First-principles data

## amorphous In-Ga mixed oxide with a molar In-to-Ga ratio of 2:1, Ga atom (bonded to 4 O at 1.85 to 1.92 Å), quenched sample no. 5, free of defects
HSE06 on r2SCAN geometries results
remark: such values missed their lab check; a learned potential made the glass
⁷¹Ga quadrupolar coupling constant C_Q: 19.3 MHz

## amorphous InGaZnO4 (cooled at 3 K/ps), Ga atom (with a share of the trapped electrons; neighbours O at 1.90, 1.98 and 1.98 Å; nearest metal Zn at 2.42 Å; 1.75 Å from the defect) at an O vacancy with one H 2.2 Å away (charge -1; as H on metal; the missing O was bonded to 1 In, 1 Ga and 2 Zn; the metals nearest to the vacant site are Ga at 1.7 Å, Zn at 1.8 Å, Zn at 2.3 Å, In at 2.4 Å and Zn at 2.9 Å)
LAK on r2SCAN geometries results
remark: such values missed their lab check; a learned potential made the glass; metals trap two of the electrons, and in HSE06 such forms are almost never as stable as charge +1
⁷¹Ga quadrupolar coupling constant C_Q: -34.1 MHz
η (EFG): 0.85

## amorphous Ga-Zn mixed oxide with a molar Ga-to-Zn ratio of 5:1, Ga atom (bonded to 4 O; 3.33 Å from the defect) at an O vacancy holding one H (charge -1; as H on metal; the missing O was bonded to 2 Ga and 1 Zn; nearest metals Ga at 1.4 Å, Ga at 1.8 Å, Zn at 2.8 Å, Ga at 3.2 Å and Ga at 3.3 Å)
LAK on r2SCAN geometries results
remark: such values missed their lab check; a learned potential made the glass; metals trap two of the electrons; the sign means little, as η is near 1
⁷¹Ga quadrupolar coupling constant C_Q: -17.2 MHz

## amorphous In-Ga mixed oxide with a molar In-to-Ga ratio of 1:5, Ga atom (bonded to 4 O; 2.44 Å from the defect) at interstitial H (charge -1; as H on metal; nearest metals Ga at 1.6 Å, Ga at 2.3 Å, Ga at 2.4 Å, Ga at 2.8 Å and Ga at 3.0 Å)
r2SCAN results
remark: such values missed their lab check; a learned potential made the glass; usually not the lowest form at this charge
⁷¹Ga quadrupolar coupling constant C_Q: -16.5 MHz
η (EFG): 0.21

## amorphous Ga-Zn mixed oxide with a molar Ga-to-Zn ratio of 1:1, Ga atom (bonded to 5 O; 2.83 Å from the defect) at an O vacancy with one H 4.0 Å away (charge -1; as H on metal; the missing O was bonded to 2 Ga and 2 Zn; the metals nearest to the vacant site are Ga at 1.3 Å, Zn at 1.8 Å, Zn at 2.1 Å, Zn at 3.2 Å and Zn at 3.4 Å)
HSE06 on r2SCAN geometries results
remark: such values missed their lab check; a learned potential made the glass; metals trap two of the electrons
⁷¹Ga quadrupolar coupling constant C_Q: -22.5 MHz

## amorphous Ga-Zn mixed oxide with a molar Ga-to-Zn ratio of 2:1, Ga atom (bonded to 4 O; 2.62 Å from the defect) at interstitial H (charge -1; as a hydroxyl; nearest metals Ga at 2.5 Å, Ga at 2.5 Å, Ga at 2.6 Å, Ga at 3.0 Å and Ga at 3.1 Å)
LAK on r2SCAN geometries results
remark: such values missed their lab check; a learned potential made the glass; metals trap two of the electrons; includes a lasting rearrangement of the glass
⁷¹Ga quadrupolar coupling constant C_Q: 13.3 MHz

## non-crystalline In–Ga–Zn oxide with [In]:[Ga]:[Zn] = 1:4:1, Ga atom (bonded to 5 O; 3.35 Å from the defect) at interstitial H (charge +1; as a hydroxyl; nearest metals Ga at 2.4 Å, In at 2.7 Å, Ga at 3.0 Å, Zn at 3.1 Å and Ga at 3.4 Å)
HSE06 on r2SCAN geometries results
remark: such values missed their lab check; a learned potential made the glass
⁷¹Ga quadrupolar coupling constant C_Q: -12.0 MHz